DFT results

## Mn on the Ni site at the (101) twin boundary in MnP-type NiSi, solute swapped for a Ni atom 1.8 Å from the plane of the boundary, one per 1.01 nm² of boundary area
DFT-r2SCAN results
remark: not checked against measurements
impurity segregation energy with respect to a substitutional lattice site in bulk NiSi (negative if bound): 0.11 eV